AM05 run on Zr2CuAs2 (P63/mmc, No. 194) (remark: doubtful: it includes the strain energy of another functional's geometry) finished: E_form = -0.85 eV atom⁻¹
PBEsol run on CrMoP2 (P-3m1, No. 164), superlattice, 1/1 stacking finished: E_form = -0.64 eV atom⁻¹